Computed values

With HSE06-D3(BJ)//r2SCAN+rVV10, we obtain for the reaction Zr* + 4 F* + 3 CH3OH(g) → Zr vacancy + ZrF(OCH3)3(g) + 3 HF(g) at a top Zr atom (originally bonded to 6 F; already out on the surface, 6.4 Å from its lattice site) on ZrO₂(-111) (monoclinic, fluorinated surface, 18.0 F/nm²) (1.33 nm² cell of a rebuilt version of the surface) (remark: r2SCAN+rVV10 missed its lab check on which materials etch; the surface has many rebuilt forms, and lower ones may exist; the surface is metastable, as it has a lower form) an overall energy of reaction per atom etched of 3.66 eV. With HSE06-D3(BJ)//r2SCAN+rVV10, we obtain for the reaction Ni* + 2 Cl* + 2 H2(g) → NiH2(g) + 2 HCl(g) at the added Ni atom (originally bonded to 4 Cl) on NiCl₂(10-14) with a single NiCl₂ unit added (1.44 nm² supercell) (remark: r2SCAN+rVV10 missed its lab check on which materials etch; another spin state is close in energy; its electronic state is in doubt) an overall energy of reaction per atom etched of 4.34 eV. Calculations on the reaction Sn* + 4 F* + 2 Htfac(g) → Sn vacancy + SnF2(tfac)2(g) + 2 HF(g) (tfac = trifluoroacetylacetonate) at a top Sn atom (originally bonded to 6 F) on SnF4(001) (1.65 nm² cell) with ωB97M-V//r2SCAN+rVV10 (remark: r2SCAN+rVV10 missed its lab check on which materials etch) yield an overall energy of reaction per atom etched of 3.33 eV. With RPBE//r2SCAN+rVV10, we obtain for the reaction Zn* + 2 F* + Sn(acac)2(g) → Zn vacancy + ZnF(acac)(g) + SnF(acac)(g) at a top Zn atom (originally bonded to 5 F) on (101) facet of ZnF₂ (1.32 nm² supercell) (remark: r2SCAN+rVV10 missed its lab check on which materials etch) an overall energy of reaction per atom etched of 1.22 eV. With ωB97M-V//r2SCAN+rVV10, we obtain for the etch reaction LaF3(s) + CF3COOH(g) → LaF2(CF3COO)(g) + HF(g) of bulk LaF3 in P-3c1 (remark: only r2SCAN+rVV10 has a lab check's verdict) an overall energy of reaction per atom etched of 4.42 eV. Calculations on the reaction Mg* + 2 F* + PEt3(g) → Mg vacancy + MgF2(PEt3)(g) at a top Mg atom (originally bonded to 5 F) on (110) facet of MgF₂ (1.58 nm² supercell) with r2SCAN+rVV10 (remark: not checked against measurements) yield an overall energy of reaction per atom etched of 4.97 eV. Calculations on the reaction Sn* + 4 F* + 4 HNMe2(g) → Sn vacancy + Sn(NMe2)4(g) + 4 HF(g) at a top Sn atom (originally bonded to 5 O and 1 F) on fluorine-terminated rutile SnO₂(110) at 9.3 F nm⁻² (1.29 nm² supercell) with HSE06-D3(BJ)//r2SCAN+rVV10 (remark: r2SCAN+rVV10 missed its lab check on which materials etch; sensitive to the slab's thickness) yield an overall energy of reaction per atom etched of 7.76 eV. With RPBE//r2SCAN+rVV10, we obtain for the reaction Al* + 3 F* + 2 C2H6(g) → Al vacancy + AlF(C2H5)2(g) + 2 HF(g) at a top Al atom (originally bonded to 5 F) on α-AlF3(11-20) (1.39 nm² cell) (remark: r2SCAN+rVV10 missed its lab check on which materials etch) an overall energy of reaction per atom etched of 6.03 eV. Calculations on the reaction Si* + 4 Hhfac(g) → Si vacancy holding 4 H + Si(hfac)4(g) at a top Si atom (originally bonded to 4 O) on amorphous SiO2 with 1.4 free OH per nm² (1.45 nm² cell) with r2SCAN+rVV10 (remark: this method missed its lab check on which materials etch; a state may be metastable; another Si also takes a fifth neighbour, which the equation doesn't show; one patch of a glass that a learned potential made; the site is in a strained three-membered ring; the surface is metastable, as it has a lower form) yield an overall energy of reaction per atom etched of -1.66 eV. Calculations on the reaction Zr* + 4 F* + 3 C2H6(g) → Zr vacancy + ZrF(C2H5)3(g) + 3 HF(g) at a top Zr atom (originally bonded to 6 F) on non-crystalline ZrF₄ (1.39 nm² supercell) with r2SCAN+rVV10 (remark: this method missed its lab check on which materials etch; one site of one small amorphous model) yield an overall energy of reaction per atom etched of 10.57 eV. With HSE06-D3(BJ)//r2SCAN+rVV10, we obtain for the reaction Pb* + 2 F* + 2 CH3OH(g) → Pb vacancy + Pb(OCH3)2(g) + 2 HF(g) at a top Pb atom (originally bonded to 7 F) on β-phase PbF₂(111) (1.35 nm² supercell) (remark: r2SCAN+rVV10 missed its lab check on which materials etch; may include a rearrangement of the surface; the vacancy's form may be peculiar to r2SCAN+rVV10) an overall energy of reaction per atom etched of 4.17 eV. Calculations on the reaction In* + 3 F* + 3 H2O(g) → In vacancy + In(OH)3(g) + 3 HF(g) at a top In atom (originally bonded to 3 O and 3 F) on fluorinated (111)-oriented slab of bixbyite In₂O₃ with 3.4 × 10¹⁴ fluorine atoms per cm² (1.78 nm² supercell) with ωB97M-V//r2SCAN+rVV10 (remark: r2SCAN+rVV10 missed its lab check on which materials etch) yield an overall energy of reaction per atom etched of 7.53 eV. Calculations on the etch reaction MgCl2(s) + CH3COOH(g) → MgCl(CH3COO)(g) + HCl(g) of bulk MgCl2 in R-3m with RPBE//r2SCAN+rVV10 (remark: only r2SCAN+rVV10 has a lab check's verdict) yield an overall energy of reaction per atom etched of 1.36 eV. With RPBE//r2SCAN+rVV10, we obtain for the etch reaction SrF2(s) + CO(g) → SrF2(CO)(g) of bulk SrF2 in Fm-3m (remark: only r2SCAN+rVV10 has a lab check's verdict) an overall energy of reaction per atom etched of 3.09 eV. With HSE06-D3(BJ)//r2SCAN+rVV10, we obtain for the reaction Al* + 3 F* + 2 CH3SH(g) → Al vacancy + AlF(SCH3)2(g) + 2 HF(g) at a top Al atom (originally bonded to 3 O and 3 F) on fluorine-passivated α-Al₂O₃(0001) with 15.3 fluorine atoms per nm² (1.37 nm² supercell) (remark: r2SCAN+rVV10 missed its lab check on which materials etch) an overall energy of reaction per atom etched of 5.90 eV. Calculations on the reaction Ni* + 2 F* + 2 H2(g) → Ni vacancy + NiH2(g) + 2 HF(g) at a top Ni atom (originally bonded to 5 F) on (110) facet of NiF₂ (1.20 nm² supercell) with RPBE//r2SCAN+rVV10 (remark: r2SCAN+rVV10 missed its lab check on which materials etch; another spin state is close in energy) yield an overall energy of reaction per atom etched of 4.43 eV. With r2SCAN+rVV10, we obtain for the reaction Zr* + 4 F* + 2 CH3CN(g) → Zr vacancy + ZrF4(CH3CN)2(g) at a top Zr atom (originally bonded to 6 F) on β-phase ZrF₄(100) (1.54 nm² supercell) (remark: not checked against measurements) an overall energy of reaction per atom etched of 2.14 eV. With HSE06-D3(BJ)//r2SCAN+rVV10, we obtain for the etch reaction MnCl2(s) + 2 N2H4(g) → MnCl2(N2H4)2(g) of solid MnCl₂ in R-3m (remark: only r2SCAN+rVV10 has a lab check's verdict) an overall energy of reaction per atom etched of 0.14 eV. With ωB97M-V//r2SCAN+rVV10, we obtain for the reaction Ca* + 2 F* + 2 HNMe2(g) → Ca vacancy + Ca(NMe2)2(g) + 2 HF(g) at a top Ca atom (originally bonded to 7 F) on CaF2(111) (1.52 nm² cell) (remark: r2SCAN+rVV10 missed its lab check on which materials etch) an overall energy of reaction per atom etched of 10.04 eV. Calculations on the reaction Y* + 3 F* + HCl(g) → YF2Cl(g) + HF(g) at the added Y atom (originally bonded to 6 F) on YF₃(010) with a single YF₃ unit added (1.66 nm² supercell) with rev-vdW-DF2//r2SCAN+rVV10 (remark: r2SCAN+rVV10 missed its lab check on which materials etch) yield an overall energy of reaction per atom etched of 3.07 eV. With RPBE//r2SCAN+rVV10, we obtain for the etch reaction 1/2 Y2O3(s) + 3 HCl(g) + PEt3(g) → YCl3(PEt3)(g) + 1.5 H2O(g) of solid Y₂O₃ in Ia-3 (remark: only r2SCAN+rVV10 has a lab check's verdict) an overall energy of reaction per atom etched of -0.93 eV. Calculations on the etch reaction LiF(s) + Hacnac(g) → Li(acnac)(g) + HF(g) (acnac = 4-iminopent-2-en-2-olate) of solid LiF in Fm-3m with ωB97M-V//r2SCAN+rVV10 (remark: only r2SCAN+rVV10 has a lab check's verdict) yield an overall energy of reaction per atom etched of 2.61 eV. With RPBE//r2SCAN+rVV10, we obtain for the reaction Co* + 2 Cl* + PEt3(g) → CoCl2(PEt3)(g) at the added Co atom (originally bonded to 4 Cl) on CoCl2(10-14) with one added CoCl2 unit (1.49 nm² cell) (remark: not checked against measurements; another spin state is close in energy; its electronic state is in doubt) an overall energy of reaction per atom etched of -0.85 eV. Calculations on the reaction Sc* + 3 F* + 2 H2O(g) → Sc vacancy + ScF(OH)2(g) + 2 HF(g) at a top Sc atom (originally bonded to 5 F) on fivefold site of ScF₃(100) (1.62 nm² supercell) with r2SCAN+rVV10 (remark: this method missed its lab check on which materials etch; includes a rearrangement of the surface; the vacancy's form may be peculiar to r2SCAN+rVV10) yield an overall energy of reaction per atom etched of 6.65 eV. Calculations on the etch reaction 1/2 La2O3(s) + 3 HCl(g) + 2 NH3(g) → LaCl3(NH3)2(g) + 1.5 H2O(g) of bulk La2O3 in P-3m1 with HSE06-D3(BJ)//r2SCAN+rVV10 (remark: only r2SCAN+rVV10 has a lab check's verdict) yield an overall energy of reaction per atom etched of -1.70 eV. With RPBE//r2SCAN+rVV10, we obtain for the reaction Hf* + 4 F* + SiH4(g) → Hf vacancy + HfHF3(g) + SiH3F(g) at a top Hf atom (originally bonded to 6 F) on amorphous HfOF2 (1.39 nm² cell) (remark: r2SCAN+rVV10 missed its lab check on which materials etch; one site of one small amorphous model) an overall energy of reaction per atom etched of 1.78 eV.